First-principles data

amorphous SiO2 with 4.1 OH/nm², reaction [C2H2N3]* + Hf(NMe2)4 → NMe2* + [C2H2N3]Hf(NMe2)3 (Hf(NMe2)4 = tetrakis(dimethylamido)hafnium) at a full inhibitor layer of 1,2,4-triazole (bound by triazole + OH* → C2H2N3* + H2O; 3.4 per nm²), less one molecule per cell,, 1.45 nm² cell / HSE06-D3(BJ)//r2SCAN+rVV10 (remark: not checked against measurements; one patch of a glass that a learned potential made; the slab has a lower form) / transition-state energy relative to the separated reactants -0.69 eV / Ea from the adsorbed state 0.37 eV / ΔEr for forming the adsorbed products from the non-interacting reactants -2.02 eV / overall energy change of reaction from isolated reactants to isolated products -0.79 eV